First-principles data

reaction Mo((CH3)3CN)2(N(CH3)2)2* → Mo(CH3C(CH2)(CH3)N)((CH3)3CN)(N(CH3)2)2* + H* on Mo(110) precovered with 9.1 H per nm², periodic surface cell of 1.75 square nanometres; harmonic transition-state theory on RPBE//rev-vdW-DF2 (remark: may be too fast, as any rise to the separated fragments isn't counted); decadic logarithm of the reactive sticking coefficient at 300 °C in the absence of blocking by the layer: -22.6
a bilayer of α-In2Se3 (fourfold side down) on α-In2Se3 (fourfold side up) in AcBbA BcCaB stacking, under a vertical pressure of 8 GPa, sites lettered from the bottom, anions in capitals; HSE06-D3(BJ) on r²SCAN+rVV10 geometries (remark: not checked against measurements; a layer's own planes slip at some shifts, so it may keep its form only by symmetry; the stacking is a saddle in r2SCAN+rVV10 once the layers' own planes may shear; rough at this method's coarser settings); change in electrostatic potential from the bottom vacuum to the top vacuum: 10.4 mV
gaseous IrH2F, name: fluorodihydridoiridium; ωB97X-D3(BJ); zero point energy (ZPE): 0.459 eV
amorphous InGaZnO₄ with a surface OH density of 6.9 nm⁻², N atom (bonded to 2 C and Ta; accepting an H bond from O; one of 2 alike) of intact adsorbed Ta(NMe2)5, at a coverage of 0.86/nm²; HSE06 ΔSCF on r²SCAN+rVV10 geometries (remark: its lab check passed, but had no case like this; one small patch, and a learned potential made the glass; the surface is metastable, as it has a lower form; at best metastable, as a reacted form is lower); EB(N 1s) (adsorbate-free surface E_vac = 0, calibrated to one experimental line): 402.92 eV
Hf₀.₅Zr₀.₅O₂ (polar orthorhombic Pca2₁) doped with Y on 6.25% of the cation sublattice and charge-balanced by vacancies on 1.56% of O sites, Hf₁₅Zr₁₅Y₂O₆₃ SQS supercell, one configuration, matched to the polar phase's (001) plane at +3% biaxial strain, own lowest-energy orientation; r²SCAN+rVV10 (remark: not checked against measurements); min(apc, bpc, cpc): 4.966 Å; length of the middle pseudocubic axis: 5.207 Å; maximum pseudocubic lattice parameter: 5.420 Å
Si (Fd3̄m), sheared along [100] on (001), cell otherwise free to relax; HSE06 on r²SCAN geometries (remark: past the first instability in r2SCAN; on a coarse k-mesh that may miss the band edges); bandgap at the r2SCAN peak stress: 0.00 eV
R3m-structured InGaZnO₄ with 7.7×10²⁰ Sb atoms per cubic centimeter in place of 6.25% of its Zn atoms, Ga/Zn layer-ordered crystal, periodic neutral dopants on Cs sites, pristine r2SCAN cell, no SOC; DFT (r2SCAN) (remark: not checked against measurements); VBM shift upon doping, with host-core alignment: -0.067 eV; Bloch spectral weight of the VB edge: 86 %; Sb character of the VBM: 0.1 %; host-core-aligned shift of the conduction band minimum (CBM) with doping: 0.394 eV; spectral weight retained by the conduction band edge: 58 %; percentage contribution of antimony to the conduction band minimum (CBM): 13 %
rhombohedral MoS₂, interstitial P atom (Pᵢ), under the most favourable growth conditions for the dopant, Δμ_P = 0 eV relative to the elemental phase; r²SCAN+rVV10 with HSE06 band edges (remark: a lower state may be missing; not checked against measurements); formation energy at the VBM for charge state +2: 3.35 eV; formation energy at the VBM for charge state 0: 3.27 eV; formation energy at the VBM for charge state -1: 3.49 eV; ΔHf (EF = E_VBM + Eg/2): 2.78 eV
h-BN-like bulk Al₀.₇₅Sc₀.₂₅N (layers kept flat) with 12.5% of the cations replaced by Ca and 4.17% of the N atoms removed for charge compensation, 0 GPa, Al₃₀Sc₁₂Ca₆N₄₆ quasirandom supercell, single configuration; HSE06 on r²SCAN+rVV10 geometries (remark: not checked against measurements; an electronic state is unsure); VBM relative to wurtzite, aligned at the anions: 0.80 eV; shift of the conduction band minimum from its wurtzite-phase value, referenced to the anions: -0.73 eV
NH/Co(0001), periodic surface cell of 0.85 square nanometres; r²SCAN+rVV10//rev-vdW-DF2 (remark: not checked against measurements); adsorbate formation energy averaged over the layer, 1.2 nm⁻², with chemical potentials set by NH₃(g) and H₂(g): -0.19 eV
gaseous InMe2(OiPr), name: isopropoxodimethylindium; ωB97M-V//ωB97X-D3(BJ); root-mean-square (RMS) radius of the orbital occupied by the extra electron in the geometry-optimized anion: 2.3 Å
V_O in a-In-Ga-O (In:Ga = 1:1), averaged over samples; HSE06 + transition-state theory with r²SCAN prefactors (remark: a learned potential made the glass; not checked against measurements); activation energy of the defect's diffusivity at charge +2, 100 to 400 °C: 1.39 eV
gas-phase bond fission of TaH₂F₃ yielding TaH₂F₂ + F; r²SCAN-D4//ωB97X-D3(BJ) (remark: not checked against measurements); bond strength (BDE, 0 K): 5.94 eV
MAX-phase Nb₂GaC, DFT-r2SCAN optimised crystal structure; LAK + Boltzmann transport with a constant mean free path (remark: not checked against measurements); relative resistivity change in a transverse magnetic field (orbital effect, averaged over three axes, B times mean free path of 100 T nm): 0.93 %; relative resistivity change in a transverse magnetic field (orbital effect, averaged over three axes, B times mean free path of 1000 T nm): 27 %; longitudinal orbital magnetoresistance Δρ/ρ at Bℓ = 100 T nm, averaged over three axes: 0.51 %; longitudinal orbital magnetoresistance Δρ/ρ at Bℓ = 1000 T nm, averaged over three axes: 12 %
the reaction HiPr-amd* → iPr-amd* + H* on Ni-terminated δ-Ni2Si(100) (axes b < a < c), HiPr-amd: N,N'-diisopropylacetamidine, iPr-amd: N,N'-diisopropylacetamidinate; harmonic transition-state theory on RPBE//rev-vdW-DF2; log10 of the forward rate constant in s⁻¹ at 200 °C: 3.6; log10 of the forward rate constant in s⁻¹ at 300 °C: 5.4; log10 of the forward rate constant in s⁻¹ at 400 °C: 6.6; log₁₀(k_−1/s⁻¹), reverse step, per site with θ = 1 for each reacting adsorbate, T = 300 °C: 5.6; common logarithm of the reaction probability per molecule striking the surface from the gas at 300 °C: -12.9
gaseous PhNO2, name: nitrobenzene; binary-encounter-Bethe (BEB) theory on Hartree-Fock orbitals with an ωB97M-V threshold (remark: not checked against measurements); electron energy at the ionization cross section maximum: 85 eV
O in place of one Al atom in the top plane of the Al-terminated Al3Ta(110) surface, O relaxes off the site; rev-vdW-DF2; perpendicular height of oxygen measured from the outermost atoms of the clean surface: 0.57 Å; off-site relaxation distance of oxygen: 1.95 Å; distance between O and the closest Al atom: 1.78 Å; distance between O and the closest Ta atom: 1.92 Å; Bader charge on O: -1.30 e; maximum host-atom displacement Δr_max: 0.24 Å
amorphous mixed oxide of indium, gallium and zinc in the atomic proportions 4:1:1, O atom (bonded to 2 In and 1 Zn; to 3 In and 1 Zn without the defect; 1.48 Å from the defect) at interstitial H (charge -1; as a hydroxyl; nearest metals In at 2.4 Å, Zn at 2.6 Å, In at 2.8 Å, In at 2.8 Å and In at 3.1 Å); HSE06 on r²SCAN geometries (remark: such values missed their lab check; a learned potential made the glass; metals trap two of the electrons, and in HSE06 such forms are almost never as stable as charge +1; includes a lasting rearrangement of the glass); C_Q(¹⁷O): 2.67 MHz
clean W(110), reaction MoCl5 → MoCl5* (between the inhibitors) at a full inhibitor layer of ethanol (bound by EtOH → C2H5O* + ½ H2; 6.7 per nm²), less one molecule per cell,, 1.48 nm² periodic slab model; rev-vdW-DF2//r²SCAN+rVV10 (remark: not checked against measurements; the inhibitors move aside, over an unknown barrier; the reference layer relaxed to a lower form); adsorbed-product state energy with respect to the isolated reactants: -3.55 eV
a 3-atom Sn cluster on TiN(111), with a full layer of NH in the places of the next N, lowest form found, unreacted with the surface; RPBE (remark: the same calculation in r2SCAN+rVV10 missed its lab check; an idealized termination); energy released per atom when isolated adatoms aggregate into the cluster (positive if exothermic): 0.10 eV; dissociation energy for loss of one atom as an isolated adatom: 0.81 eV; energy released per atom on forming the adsorbed cluster from free gas-phase atoms (positive if exothermic): 1.81 eV
quartz (SiO₂) (P3₂21), interstitial Na atom (Naᵢ), charge 0, spin 1/2, about C1 symmetry, nucleus: O with 2 Si at 1.59 to 1.69 Å, 1.69 Å from the atom with the most spin; hybrid DFT (HSE06) (remark: this charge is never the stable one); oxygen-17 hyperfine interaction tensor eigenvalue closest to zero: -115 MHz; ¹⁷O A-tensor eigenvalue of intermediate magnitude: -117 MHz; largest-magnitude principal value of the ¹⁷O hyperfine tensor: -166 MHz; core-polarisation term of the isotropic ¹⁷O HFCC: 11.0 MHz
C15 HfW₂, DFT-r2SCAN optimised crystal structure; DFT (PBEsol); ballistic-limit conductance per cross-sectional area, current crossing the (001) plane: 0.491 ×10¹⁵ S/m²; ballistic-limit conductance per cross-sectional area, current crossing the (110) plane: 0.501 ×10¹⁵ S/m²; ballistic-limit conductance per cross-sectional area, current crossing the (111) plane: 0.496 ×10¹⁵ S/m²
amorphous mixed oxide of indium, gallium and zinc in the atomic proportions 1:2:1, O atom (of those within 4 Å) whose 1s level changes most at an O vacancy holding one H (charge -1; with two electrons trapped on metals); HSE06 on r²SCAN geometries (remark: such values missed their lab check; a learned potential made the glass; some sites may ionize in a larger cell; some sites aren't minima in HSE06; some sites include a lasting rearrangement of the glass; most sites are probably less stable than at charge +1); mean magnitude of the ¹⁷O quadrupolar coupling constant C_Q over 12 sites: 4.23 MHz; smallest absolute ¹⁷O quadrupole coupling constant C_Q among 12 sites: 2.05 MHz; max abs(C_Q) of ¹⁷O over 12 sites: 5.92 MHz; standard deviation (1σ) of the magnitude of the ¹⁷O quadrupolar coupling constant C_Q over 12 sites: 1.18 MHz
amorphous In-Zn oxide (In:Zn = 1:5), Zn atom (bonded to 4 O at 1.96 to 2.10 Å), defect-free, quenched sample 1; DFT (r2SCAN) (remark: such values missed their lab check; a learned potential made the glass); C_Q (e²qQ/h) of ⁶⁷Zn: 20.5 MHz; quadrupolar asymmetry parameter ηQ: 0.56